DFT results

Hf3Zr2C5 in R-3m was studied in PET-OMAD-S (machine-learned potential), where its formation energy per atom equals -0.98 eV/atom.

SiGe3 in Cc was studied in DFT (PBE), where its electronic density of states near the Fermi level (within about 0.4 eV) equals 0.183 states/eV per atom and its mixing enthalpy (reference states: Si and Ge, both in space group Ia-3) equals 18.80 meV atom⁻¹.